Calculated properties

Crystal & Symmetry & Method & Shear modulus [GPa] & Young's modulus [GPa] \\
\hline
NiSbAs & P2$_{1}$3 & r2SCAN+rVV10 & 58 & 150 \\